Calculated properties

Pd7InSb2As2 in C2/m, neutral Sb interstitial, 48-atom cell, from the pure elements by r²SCAN+D3(BJ) (remark: doubtful: it includes the strain energy of another functional's geometry) → formation energy 0.4 eV
Bi3InSe6 in P21/m, Cd substituting for Bi (site 1 of 3), 16.7% Cd by PBEsol (remark: doubtful) → net spin moment of the cell 0.228 μB, largest spin moment on one atom 0.107 μB